Formula; Space group; System; experiment; Theory; Remark; Result
Al2Ga3PAs4; Cm; Te(As) center (next to 1 Al and 3 Ga), substituted fraction x = 1/12; -; HSE06 hybrid DFT; -; "theoretical max. energy gap near EF 1.884 eV; theoretical gap between the highest occupied and lowest unoccupied levels 0.000 eV"
PtTaS2Se2; -; Cl(Se) center (next to 2 Pt and 1 Ta) in a sheet, with 6.25% chlorine; -; DFT (PBEsol); -; "vertical distance between the top and bottom atoms 3.803 angstrom; average of the 3 shortest interatomic distances from the doping site 2.870 angstrom; ΔA_atom/A_atom 0.223 %"
ZrS2Br2; P-1; -; -; rVV10; -; "orientationally averaged effective hole mass (harmonic average) 1.454 m_0; Voigt–Reuss–Hill shear modulus 13.00 GPa; Young's modulus (Voigt–Reuss–Hill average) 33.00 GPa; ν_VRH 0.270"
Ge4Si; C2/m; (1 0 0) face, 17.2 Å slab, dangling bonds saturated with H; -; r2SCAN meta-GGA; -; surface energy referenced to the bulk and molecular H2 0.473 J/m2
In2CuAsTe2; I-4m2; neutral Cu(In) center, 30-atom host supercell, chemical potentials taken from the elemental phases; -; PBEsol+D3; doubtful: it includes the strain energy of another functional's geometry; defect formation energy 1.5 eV
Pb4Se3Te; P21/m; (0 0 1) face, 10.1 Å slab; -; vdW-DF3-opt2; -; ionization energy 5.0 eV
MgCu2Zn4 intermetallic; R-3m; -; -; HSE06 hybrid DFT; doubtful: it includes the strain energy of another functional's geometry; E_f -0.1 eV atom⁻¹
In4BiSb3O8; R-3m; -; -; DFT-LDA; -; theoretical energy gap 0.0 eV
Pd2AuZn; P4/mmm; -; -; HSE06 hybrid DFT; -; near-Fermi-level density of states (DOS, window half-width ≈ 0.4 eV) 0.201 states/eV per atom
tantalum molybdenum nitride (TaMoN); P4/nmm; Fe(Mo) center, substituted fraction x = 1/8; -; r2SCAN meta-GGA; -; "near-Fermi-level density of states (DOS, window half-width ≈ 0.4 eV) 0.312 states/eV per atom; spin polarisation near the Fermi level 11.96 %; total spin moment ms of the cell 2.287 μB; maximum local spin moment 2.480 μB"
CoTeBr; C2/m; 2D sheet, 1 monolayer; -; N12-SX; -; CBM depth below vacuum 3.8 eV
strontium platinum palladium oxide (SrPtPdO6); P312; -; -; r2SCAN meta-GGA; -; E_f -1.0 eV atom⁻¹
isokite (MgCaPO4F); -; neutral V(P) center, 48-atom supercell; -; r2SCAN meta-GGA; -; "average nearest-neighbor outward relaxation at the defect site -0.270 angstrom; maximum displacement of a host atom from its unrelaxed position 1.467 angstrom"
HfSeTe; P21/m; -; -; r²SCAN+D3(BJ); -; V/N 28 Å^3/atom
Rb2NbO3F; I4mm; (100) surface, 4.0 Å film; -; r²SCAN+D3(BJ); -; γ_surf 0.6 J/m2
δ-Al3Ni2; P-3m1; -; -; HSE06 hybrid DFT; -; near-Fermi-level density of states (DOS, window half-width ≈ 0.2 eV) 0.202 states/eV per atom
CsRb4Br5; Immm; (010) surface, 10.4 Å film; -; SCAN+rVV10; doubtful: it includes the strain energy of another functional's geometry; γ_surf 0.1 J/m2
tantalum tungsten titanium carbide (Ta2WTiC4); -; film with its surfaces parallel to the (100) planes, ~9 Å thick, outermost Ti replaced by Zr; -; r2SCAN meta-GGA; -; E_vac − EF 3.3 eV
gallium aluminum arsenide (GaAl6As7); R3; -; -; HSE06+SOC; -; "theoretical max. energy gap near EF 2.054 eV; theoretical gap between the highest occupied and lowest unoccupied levels 2.054 eV"
niobium titanium telluride (NbTi2Te6); C2/m; -; -; MS-PBEl; doubtful: it includes the strain energy of another functional's geometry; E_f -0.6 eV atom⁻¹
In2ZnGeO6; R3; neutral He(i) center, 40-atom host supercell, chemical potentials taken from the elemental phases; -; MACE-MPA-0 (machine-learned potential); -; defect formation energy 0.4 eV
yttrium scandium nitride (YSc7N8); Fm-3m; neutral V(N) center (next to 6 Sc), 32-atom supercell; -; HSE06 hybrid DFT; -; "theoretical max. energy gap near EF 0.353 eV; theoretical gap between the highest occupied and lowest unoccupied levels 0.000 eV"
SnO; Pca21; -; SnO (P4/nmm): band gap 0.7 eV; HSE06 hybrid DFT; -; theoretical energy gap 2.3 eV
lanthanum germanide (LaGe); Cmcm; -; -; HSE06 hybrid DFT; -; near-Fermi-level density of states (DOS, window half-width ≈ 0.2 eV) 0.540 states/eV per atom
Ir2Ni8Zn; C2/m; (001) surface, 10.9 Å film; -; BEEF-vdW; doubtful: it includes the strain energy of another functional's geometry; γ_surf 2.5 J/m2
magnesium cadmium zinc sulfide (Mg2Cd2ZnS5); Imm2; -; -; vdW-DF2; -; theoretical minimum direct energy gap 1.882 eV
tantalum silicide (TaSi2); P3212; Pb(Ta) center, substituted fraction x = 1/9; -; vdW-DF3-opt2; -; near-Fermi-level density of states (DOS, window half-width ≈ 0.4 eV) 0.321 states/eV per atom
Y2Sc2O; P4/mmm; -; -; DFT (PBEsol); -; near-Fermi-level density of states (DOS, window half-width ≈ 0.4 eV) 1.100 states/eV per atom
LiRuO3; C2/m; -; -; DFT (PBEsol); -; near-Fermi-level density of states (DOS, window half-width ≈ 0.4 eV) 0.461 states/eV per atom
BaCdBiF; -; (100) film, about 9 Å thick (on the ordered crystal's own axes), with Sb for the outermost Bi; -; HISS; -; ionization energy 3.3 eV
La2IrPd intermetallic; Fm-3m; (1 1 0) face, 7.6 Å slab; -; SOGGA; -; E_vac − EF 3.0 eV
Co3Pt intermetallic; I4/mmm; (1 0 0) face, 3.6 Å slab; -; r2SCAN meta-GGA; -; magnetic moment 1.6 Bohr magnetons per atom